Computed values

formula & space group & case & functional & remark & result \\
\hline
monoclinic HfZr$_{2}$CrC$_{4}$ & C2/m & at the lattice parameters of HfTi$_{2}$CrC$_{4}$ & DFT-PBEsol & - & net magnetic moment μ 0.10 μB per atom \\
monoclinic Ag$_{2}$AlGaS$_{2}$Te$_{2}$ & C2 & - & hybrid DFT (HSE06) & - & theoretical electronic band gap 1.83 eV \\
hexagonal LaGa$_{2}$ & P6/mmm & -2.4% (11$\bar{2}$0) biaxial strain & PET-MAD-S 1.6 (machine-learned potential) & without LO-TO splitting & highest phonon wavenumber at q = 0 (without LO–TO splitting) 236 cm⁻¹ \\
MnFe2 & Fmmm & +1.6% biaxial strain in the (001) plane & DFT (r2SCAN) & - & net magnetic moment μ 1.84 μB per atom \\